Relaxed structures from a DFT study of O on N's site at the threading edge (a-type) dislocation in GaN (P63mc)

They can include metastable forms and reference structures, such as a clean host or a free molecule. Learned potentials proposed many of the starting structures, and made any amorphous part.

The defect in the dipole's cell (Ga340N339O, charge -1), relaxed in r2SCAN:
680
Lattice="27.1075 0 -0.0001 1.6682 27.6389 -0.0003 0 0 10.3674" pbc="T T T"
Ga 19.423 0.168 0.001
Ga 16.044 0.334 0.004
Ga 26.188 0.341 0
Ga 2.497 0.535 0.001
Ga 12.645 0.548 0.003
Ga 5.898 0.698 0.002
Ga 9.26 0.708 0.002
Ga 17.807 2.949 0
Ga 21.116 2.889 -0.001
Ga 0.7 3.08 -0.001
Ga 14.452 3.11 0
Ga 4.121 3.282 0
Ga 11.044 3.321 0
Ga 7.586 3.469 0.002
Ga 21.16 8.388 -0.001
Ga 24.291 8.405 -0.001
Ga 18.04 8.455 -0.001
Ga 27.403 8.511 0
Ga 14.96 8.596 -0.001
Ga 3.336 8.715 0.001
Ga 25.77 11.243 -0.001
Ga 4.576 17.332 0
Ga 13.786 17.259 0
Ga 7.653 17.409 0.001
Ga 10.736 17.381 0.001
Ga 21.309 19.788 0.018
Ga 2.96 20.045 0
Ga 15.421 19.994 0
Ga 12.332 20.118 0.002
Ga 6.073 20.151 0.001
Ga 9.207 20.174 0.002
Ga 20.66 22.188 0.042
Ga 24.998 22.482 0.002
Ga 17.304 22.647 0.004
Ga 14.063 22.811 0.001
Ga 7.605 22.912 0
Ga 10.835 22.902 0.001
Ga 22.726 24.994 0.007
Ga 19.311 25.159 0.011
Ga 2.559 25.44 -0.001
Ga 15.897 25.423 0.002
Ga 5.92 25.588 0
Ga 9.237 25.641 0.001
Ga 12.548 25.583 0.001
N 21.161 8.39 1.949
N 24.294 8.407 1.948
N 18.038 8.462 1.949
N 27.408 8.519 1.947
N 14.951 8.612 1.948
N 3.34 8.734 1.941
N 11.939 8.825 1.936
N 6.17 9.142 1.896
N 9.124 9.206 1.887
N 19.652 11.215 1.94
N 22.713 11.171 1.939
N 25.768 11.248 1.938
N 16.626 11.37 1.943
N 1.665 11.455 1.939
N 13.634 11.571 1.94
N 4.596 11.771 1.926
N 10.699 11.842 1.923
N 7.64 11.928 1.92
N 21.196 13.954 1.927
N 24.23 13.967 1.925
N 18.202 14.128 1.936
N 27.216 14.178 1.934
N 15.217 14.332 1.94
N 3.07 14.458 1.935
N 12.238 14.543 1.936
N 6.106 14.628 1.934
N 9.188 14.654 1.934
N 22.726 16.645 1.891
N 19.765 16.869 1.928
N 25.682 16.879 1.923
N 16.791 17.094 1.938
N 1.532 17.17 1.936
N 4.566 17.347 1.94
N 13.789 17.276 1.941
N 7.649 17.419 1.941
N 10.737 17.393 1.942
N 24.127 19.534 1.882
N 18.445 19.839 1.929
N 27.02 19.873 1.929
N 15.416 20.003 1.942
N 2.961 20.054 1.94
N 12.329 20.124 1.947
N 6.071 20.154 1.945
N 9.205 20.177 1.947
N 24.838 22.414 1.935
N 20.54 22.47 1.948
N 22.778 0.149 1.968
N 19.43 0.16 1.971
N 16.029 0.334 1.968
N 26.185 0.303 1.963
N 2.494 0.499 1.964
N 12.638 0.524 1.968
N 5.894 0.676 1.97
N 9.254 0.69 1.972
N 17.807 2.936 1.965
N 21.119 2.876 1.963
N 24.434 2.91 1.963
N 0.7 3.048 1.963
N 14.444 3.093 1.965
N 4.12 3.248 1.969
N 11.039 3.292 1.97
N 7.583 3.46 1.983
N 19.512 5.637 1.959
N 22.761 5.618 1.958
N 16.25 5.732 1.961
N 26.032 5.68 1.959
N 2.251 5.831 1.964
N 12.935 5.903 1.964
N 5.668 6.102 1.976
N 9.521 6.177 1.975
N 21.412 19.622 1.954
N 17.296 22.643 1.961
N 28.189 22.668 1.951
N 4.355 22.824 1.953
N 14.058 22.805 1.956
N 7.601 22.901 1.955
N 10.831 22.894 1.956
N 22.762 24.993 1.98
N 19.263 25.222 1.971
N 26.243 25.187 1.961
N 2.555 25.404 1.959
N 15.88 25.407 1.964
N 5.915 25.564 1.961
N 9.232 25.623 1.963
N 12.54 25.566 1.963
Ga 22.687 18.428 2.529
Ga 19.878 18.736 2.546
Ga 18.93 21.65 2.542
Ga 19.452 2.011 2.593
Ga 22.776 2.002 2.591
Ga 26.146 2.142 2.592
Ga 16.09 2.164 2.594
Ga 2.447 2.334 2.596
Ga 12.703 2.36 2.597
Ga 5.882 2.53 2.6
Ga 9.287 2.546 2.6
Ga 21.13 4.719 2.592
Ga 17.859 4.778 2.593
Ga 24.407 4.753 2.592
Ga 0.62 4.882 2.593
Ga 14.55 4.927 2.593
Ga 4.012 5.079 2.6
Ga 11.165 5.129 2.598
Ga 7.57 5.319 2.638
Ga 19.577 7.479 2.593
Ga 22.732 7.459 2.593
Ga 25.888 7.518 2.594
Ga 16.442 7.572 2.594
Ga 1.905 7.654 2.596
Ga 13.351 7.724 2.595
Ga 4.939 7.865 2.598
Ga 10.353 7.93 2.594
Ga 21.17 10.227 2.591
Ga 24.261 10.243 2.592
Ga 18.095 10.303 2.593
Ga 27.331 10.355 2.593
Ga 15.064 10.457 2.592
Ga 3.236 10.572 2.591
Ga 12.072 10.663 2.589
Ga 6.156 10.938 2.591
Ga 9.154 10.988 2.589
Ga 19.655 13.047 2.587
Ga 22.714 12.997 2.585
Ga 25.773 13.075 2.587
Ga 16.652 13.216 2.588
Ga 1.669 13.293 2.589
Ga 13.665 13.415 2.589
Ga 4.632 13.585 2.592
Ga 7.655 13.725 2.592
Ga 10.689 13.65 2.592
Ga 21.187 15.772 2.575
Ga 24.249 15.777 2.576
Ga 18.219 15.974 2.579
Ga 27.238 16.008 2.586
Ga 15.24 16.18 2.588
Ga 3.096 16.285 2.59
Ga 6.125 16.446 2.593
Ga 12.237 16.37 2.592
Ga 9.19 16.472 2.593
Ga 25.658 18.695 2.582
Ga 16.894 18.944 2.583
Ga 1.489 19.005 2.589
Ga 13.847 19.113 2.59
Ga 4.542 19.175 2.591
Ga 7.646 19.246 2.592
Ga 10.758 19.223 2.592
Ga 23.44 21.158 2.635
Ga 26.622 21.666 2.581
Ga 15.645 21.83 2.58
Ga 2.766 21.874 2.585
Ga 6 21.983 2.588
Ga 9.218 22.008 2.59
Ga 12.427 21.955 2.589
Ga 20.916 24.178 2.569
Ga 24.546 24.249 2.58
Ga 17.528 24.457 2.58
Ga 28.009 24.49 2.585
Ga 14.178 24.634 2.588
Ga 4.273 24.654 2.588
Ga 7.588 24.736 2.59
Ga 10.876 24.729 2.591
Ga 22.759 26.87 2.589
Ga 19.354 27.037 2.587
Ga 26.179 27.031 2.588
Ga 2.495 27.235 2.591
Ga 15.963 27.234 2.593
Ga 5.895 27.404 2.592
Ga 12.586 27.407 2.594
Ga 9.246 27.468 2.594
Ga 7.666 8.438 2.719
N 19.58 7.476 4.541
N 22.732 7.459 4.541
N 25.884 7.517 4.539
N 1.891 7.647 4.535
N 16.451 7.565 4.539
N 13.374 7.709 4.534
N 4.911 7.843 4.527
N 10.393 7.902 4.521
N 7.674 8.148 4.514
N 21.17 10.214 4.534
N 24.267 10.231 4.534
N 18.089 10.284 4.535
N 27.341 10.339 4.533
N 15.057 10.433 4.534
N 3.249 10.552 4.53
N 12.065 10.641 4.529
N 6.175 10.893 4.51
N 9.142 10.948 4.505
N 19.645 13.02 4.526
N 22.72 12.976 4.524
N 25.792 13.055 4.525
N 16.633 13.183 4.53
N 1.691 13.271 4.529
N 13.647 13.389 4.532
N 4.651 13.559 4.524
N 10.675 13.626 4.523
N 7.658 13.703 4.52
N 21.185 15.735 4.51
N 24.27 15.75 4.507
N 18.186 15.924 4.519
N 27.255 15.988 4.523
N 15.221 16.15 4.532
N 3.111 16.265 4.529
N 12.222 16.349 4.532
N 6.132 16.43 4.53
N 9.185 16.456 4.53
N 22.737 18.383 4.457
N 19.787 18.629 4.488
N 25.655 18.678 4.505
N 16.872 18.912 4.53
N 1.487 18.988 4.531
N 13.835 19.095 4.537
N 4.542 19.164 4.536
N 7.643 19.238 4.538
N 10.752 19.212 4.538
N 23.471 21.263 4.521
N 18.873 21.62 4.529
N 26.633 21.686 4.54
N 15.637 21.826 4.544
N 2.768 21.881 4.544
N 5.999 21.988 4.545
N 9.215 22.012 4.546
N 12.425 21.957 4.547
N 28.013 24.521 4.55
N 19.452 2.039 4.559
N 22.781 2.03 4.557
N 16.091 2.196 4.558
N 26.151 2.177 4.554
N 2.45 2.37 4.558
N 12.701 2.392 4.562
N 5.884 2.555 4.569
N 9.284 2.569 4.57
N 21.133 4.734 4.551
N 17.862 4.795 4.552
N 24.408 4.771 4.55
N 0.618 4.907 4.552
N 14.557 4.946 4.553
N 4.01 5.108 4.561
N 11.17 5.153 4.562
N 7.575 5.331 4.595
N 20.957 24.27 4.555
N 24.573 24.295 4.551
N 17.526 24.49 4.556
N 4.273 24.677 4.551
N 10.874 24.745 4.553
N 14.174 24.654 4.554
N 7.587 24.753 4.552
N 22.767 26.906 4.566
N 19.359 27.081 4.559
N 26.189 27.073 4.554
N 2.5 27.272 4.554
N 15.96 27.269 4.559
N 5.897 27.432 4.558
N 12.581 27.432 4.56
N 9.245 27.49 4.56
Ga 24.07 19.549 5.125
Ga 24.845 22.443 5.125
Ga 19.426 0.183 5.186
Ga 22.776 0.175 5.182
Ga 26.187 0.34 5.182
Ga 16.033 0.356 5.19
Ga 2.496 0.534 5.184
Ga 12.643 0.548 5.187
Ga 5.898 0.697 5.185
Ga 9.26 0.707 5.186
Ga 21.117 2.892 5.183
Ga 24.434 2.933 5.182
Ga 17.805 2.954 5.184
Ga 0.7 3.08 5.183
Ga 14.448 3.116 5.185
Ga 4.121 3.281 5.184
Ga 11.043 3.322 5.184
Ga 7.586 3.469 5.186
Ga 19.513 5.644 5.181
Ga 22.759 5.627 5.181
Ga 16.255 5.739 5.179
Ga 26.028 5.692 5.18
Ga 2.245 5.845 5.177
Ga 12.945 5.91 5.174
Ga 5.673 6.125 5.173
Ga 9.52 6.209 5.17
Ga 21.16 8.386 5.183
Ga 24.292 8.403 5.183
Ga 18.039 8.453 5.183
Ga 27.405 8.509 5.184
Ga 14.959 8.595 5.183
Ga 3.336 8.715 5.184
Ga 11.953 8.803 5.181
Ga 6.208 9.087 5.166
Ga 9.103 9.152 5.16
Ga 19.646 11.202 5.183
Ga 22.713 11.16 5.182
Ga 25.775 11.235 5.183
Ga 1.676 11.436 5.181
Ga 16.619 11.351 5.182
Ga 13.629 11.549 5.181
Ga 4.62 11.743 5.178
Ga 10.686 11.815 5.178
Ga 7.646 11.904 5.177
Ga 21.19 13.937 5.179
Ga 24.236 13.952 5.18
Ga 18.187 14.102 5.181
Ga 27.23 14.16 5.178
Ga 15.207 14.311 5.18
Ga 3.09 14.436 5.181
Ga 12.227 14.523 5.183
Ga 6.118 14.613 5.182
Ga 9.187 14.64 5.182
Ga 22.725 16.63 5.177
Ga 19.738 16.812 5.179
Ga 25.682 16.865 5.17
Ga 16.785 17.074 5.179
Ga 1.54 17.15 5.18
Ga 4.574 17.333 5.184
Ga 13.785 17.26 5.184
Ga 7.652 17.41 5.184
Ga 10.735 17.382 5.185
Ga 18.46 19.808 5.189
Ga 26.995 19.861 5.174
Ga 2.952 20.046 5.182
Ga 15.427 19.99 5.186
Ga 12.335 20.117 5.186
Ga 6.07 20.151 5.184
Ga 9.208 20.174 5.185
Ga 17.308 22.649 5.185
Ga 28.188 22.686 5.167
Ga 4.355 22.838 5.18
Ga 14.074 22.81 5.184
Ga 7.604 22.911 5.183
Ga 10.84 22.901 5.184
Ga 22.751 25.022 5.191
Ga 26.241 25.23 5.177
Ga 19.268 25.25 5.203
Ga 2.554 25.437 5.181
Ga 15.892 25.425 5.187
Ga 5.918 25.586 5.183
Ga 9.237 25.639 5.185
Ga 12.549 25.581 5.185
Ga 21.334 19.294 5.283
Ga 20.395 22.568 5.283
N 26.188 0.307 7.147
N 2.495 0.501 7.148
N 17.807 2.934 7.149
N 21.119 2.875 7.147
N 24.434 2.91 7.147
N 0.701 3.05 7.147
N 19.512 5.637 7.142
N 22.761 5.618 7.142
N 16.25 5.731 7.145
N 26.032 5.68 7.143
N 2.251 5.832 7.148
N 12.936 5.902 7.148
N 21.161 8.39 7.133
N 24.294 8.408 7.132
N 18.038 8.462 7.133
N 27.407 8.519 7.131
N 14.951 8.611 7.132
N 3.34 8.734 7.124
N 11.939 8.824 7.12
N 6.17 9.143 7.079
N 9.124 9.206 7.071
N 19.652 11.216 7.124
N 22.713 11.172 7.123
N 25.767 11.25 7.123
N 16.626 11.37 7.126
N 1.665 11.455 7.122
N 13.634 11.57 7.123
N 4.596 11.771 7.11
N 10.699 11.842 7.107
N 7.64 11.928 7.104
N 21.196 13.957 7.11
N 24.227 13.973 7.112
N 18.201 14.127 7.12
N 27.215 14.176 7.116
N 15.217 14.33 7.123
N 3.07 14.458 7.119
N 12.238 14.543 7.12
N 6.106 14.628 7.118
N 9.188 14.654 7.118
N 22.719 16.666 7.095
N 19.758 16.866 7.109
N 25.681 16.873 7.102
N 16.789 17.09 7.119
N 1.53 17.17 7.12
N 4.566 17.347 7.123
N 13.788 17.276 7.125
N 7.648 17.419 7.125
N 10.736 17.393 7.125
N 24.121 19.502 7.053
N 21.363 19.594 7.086
N 18.436 19.831 7.113
N 27.018 19.876 7.114
N 15.411 20.004 7.125
N 2.962 20.055 7.124
N 12.327 20.124 7.13
N 6.072 20.154 7.129
N 9.204 20.177 7.131
N 20.506 22.465 7.111
N 24.902 22.456 7.107
N 17.292 22.641 7.13
N 28.208 22.677 7.125
N 4.361 22.826 7.134
N 14.057 22.805 7.137
N 7.602 22.902 7.138
N 10.831 22.894 7.138
N 26.252 25.197 7.146
N 2.559 25.408 7.142
N 15.88 25.405 7.147
N 5.917 25.565 7.144
N 9.232 25.624 7.147
N 12.54 25.566 7.147
N 22.779 0.148 7.152
N 19.431 0.157 7.155
N 16.032 0.33 7.154
N 12.639 0.523 7.151
N 5.894 0.677 7.154
N 9.254 0.69 7.155
N 14.445 3.092 7.15
N 4.12 3.248 7.152
N 11.039 3.292 7.154
N 7.583 3.46 7.167
N 5.668 6.103 7.159
N 9.521 6.177 7.158
N 22.773 24.986 7.164
N 19.269 25.215 7.162
Ga 23.65 21.171 7.732
Ga 19.452 2.009 7.778
Ga 22.775 2.002 7.776
Ga 26.147 2.144 7.776
Ga 16.092 2.162 7.781
Ga 2.448 2.336 7.78
Ga 12.704 2.36 7.782
Ga 5.883 2.53 7.784
Ga 9.287 2.546 7.784
Ga 21.13 4.718 7.776
Ga 17.859 4.777 7.777
Ga 24.406 4.753 7.776
Ga 0.62 4.883 7.777
Ga 14.551 4.926 7.777
Ga 4.012 5.079 7.784
Ga 11.166 5.128 7.782
Ga 7.57 5.319 7.821
Ga 19.577 7.479 7.777
Ga 22.732 7.459 7.777
Ga 25.887 7.518 7.778
Ga 16.442 7.571 7.778
Ga 1.905 7.654 7.78
Ga 13.351 7.723 7.779
Ga 4.939 7.866 7.781
Ga 10.353 7.93 7.778
Ga 21.17 10.228 7.776
Ga 24.26 10.243 7.776
Ga 18.095 10.303 7.777
Ga 27.33 10.356 7.777
Ga 15.064 10.457 7.777
Ga 3.236 10.572 7.775
Ga 12.072 10.662 7.773
Ga 6.156 10.938 7.775
Ga 9.153 10.988 7.772
Ga 19.655 13.048 7.773
Ga 22.712 12.999 7.772
Ga 25.771 13.078 7.773
Ga 16.651 13.215 7.774
Ga 1.668 13.292 7.772
Ga 13.664 13.415 7.773
Ga 4.631 13.585 7.775
Ga 10.689 13.65 7.776
Ga 7.655 13.725 7.775
Ga 21.183 15.773 7.766
Ga 24.244 15.784 7.77
Ga 18.214 15.97 7.775
Ga 27.238 16.005 7.767
Ga 15.238 16.177 7.773
Ga 3.096 16.285 7.774
Ga 6.125 16.446 7.776
Ga 12.237 16.37 7.776
Ga 9.19 16.472 7.777
Ga 22.681 18.457 7.764
Ga 19.841 18.725 7.792
Ga 25.666 18.68 7.758
Ga 16.879 18.937 7.772
Ga 1.491 19.004 7.77
Ga 13.843 19.112 7.776
Ga 4.543 19.174 7.774
Ga 7.646 19.246 7.775
Ga 10.757 19.223 7.776
Ga 18.888 21.631 7.78
Ga 26.672 21.678 7.759
Ga 15.64 21.83 7.772
Ga 2.778 21.877 7.765
Ga 6.004 21.983 7.771
Ga 9.218 22.009 7.773
Ga 12.426 21.955 7.773
Ga 20.935 24.169 7.807
Ga 24.569 24.27 7.767
Ga 17.524 24.453 7.774
Ga 28.017 24.496 7.768
Ga 14.177 24.634 7.774
Ga 4.276 24.656 7.771
Ga 7.589 24.737 7.774
Ga 10.876 24.729 7.775
Ga 22.76 26.869 7.776
Ga 19.357 27.03 7.789
Ga 26.184 27.038 7.77
Ga 2.497 27.238 7.774
Ga 15.963 27.233 7.779
Ga 5.896 27.405 7.776
Ga 12.586 27.407 7.778
Ga 9.246 27.468 7.777
Ga 7.666 8.438 7.903
O 23.846 21.205 9.587
N 19.451 2.03 9.743
N 22.78 2.026 9.741
N 16.095 2.183 9.743
N 26.151 2.177 9.738
N 2.45 2.371 9.742
N 12.702 2.391 9.745
N 21.132 4.732 9.735
N 17.862 4.791 9.736
N 24.407 4.771 9.734
N 0.617 4.908 9.736
N 14.559 4.942 9.737
N 4.01 5.109 9.745
N 11.171 5.153 9.746
N 19.58 7.476 9.725
N 22.732 7.46 9.725
N 25.882 7.519 9.723
N 1.89 7.649 9.719
N 16.452 7.564 9.723
N 13.375 7.708 9.718
N 4.911 7.844 9.71
N 10.394 7.901 9.705
N 7.674 8.148 9.698
N 21.17 10.217 9.718
N 24.265 10.234 9.718
N 18.092 10.286 9.719
N 27.337 10.343 9.717
N 15.059 10.434 9.718
N 3.249 10.552 9.714
N 12.066 10.64 9.712
N 6.175 10.893 9.694
N 9.143 10.947 9.688
N 19.65 13.028 9.711
N 22.717 12.985 9.708
N 25.782 13.067 9.71
N 16.638 13.187 9.715
N 1.69 13.269 9.713
N 13.648 13.388 9.716
N 4.652 13.558 9.707
N 10.675 13.625 9.707
N 7.658 13.702 9.703
N 21.184 15.756 9.692
N 24.243 15.787 9.697
N 18.202 15.937 9.711
N 27.257 15.983 9.705
N 15.221 16.147 9.716
N 3.113 16.263 9.712
N 12.222 16.348 9.716
N 6.133 16.429 9.713
N 9.185 16.455 9.714
N 22.664 18.507 9.672
N 19.818 18.666 9.709
N 25.676 18.666 9.683
N 16.852 18.9 9.713
N 1.498 18.984 9.712
N 13.828 19.093 9.721
N 4.547 19.163 9.719
N 7.644 19.237 9.721
N 10.749 19.211 9.722
N 18.772 21.623 9.717
N 26.692 21.686 9.723
N 15.608 21.83 9.731
N 2.786 21.88 9.726
N 6.003 21.988 9.729
N 9.213 22.012 9.73
N 12.414 21.957 9.73
N 24.584 24.27 9.739
N 17.52 24.489 9.74
N 28.021 24.522 9.734
N 4.276 24.678 9.735
N 10.873 24.746 9.737
N 14.171 24.657 9.738
N 7.588 24.754 9.736
N 26.189 27.073 9.737
N 2.501 27.275 9.737
N 15.96 27.268 9.743
N 5.898 27.433 9.742
N 12.581 27.434 9.744
N 9.245 27.491 9.743
N 5.884 2.555 9.753
N 9.284 2.57 9.754
N 7.576 5.331 9.778
N 20.981 24.173 9.761
N 22.769 26.891 9.75
N 19.368 27.04 9.752
Ga 6.208 9.087 10.35
Ga 9.104 9.152 10.343
Ga 22.69 16.719 10.343
Ga 22.772 0.169 10.366
Ga 24.432 2.932 10.366
Ga 19.513 5.643 10.365
Ga 22.759 5.627 10.365
Ga 16.256 5.738 10.363
Ga 26.027 5.693 10.363
Ga 2.244 5.846 10.361
Ga 12.947 5.909 10.358
Ga 5.673 6.125 10.357
Ga 9.521 6.209 10.354
Ga 11.953 8.801 10.365
Ga 19.648 11.208 10.366
Ga 22.712 11.167 10.366
Ga 1.676 11.436 10.366
Ga 16.621 11.354 10.366
Ga 13.63 11.549 10.365
Ga 4.62 11.743 10.362
Ga 10.686 11.814 10.361
Ga 7.646 11.903 10.36
Ga 21.192 13.959 10.362
Ga 24.224 13.977 10.361
Ga 18.194 14.115 10.363
Ga 27.23 14.157 10.364
Ga 15.208 14.31 10.364
Ga 3.09 14.435 10.365
Ga 12.228 14.523 10.366
Ga 6.118 14.612 10.366
Ga 9.187 14.639 10.366
Ga 19.76 16.874 10.361
Ga 25.688 16.854 10.36
Ga 1.543 17.147 10.363
Ga 16.788 17.071 10.363
Ga 24.101 19.471 10.361
Ga 18.443 19.815 10.354
Ga 27.014 19.854 10.362
Ga 28.225 22.692 10.364
Ga 4.364 22.839 10.366
Ga 26.252 25.238 10.365
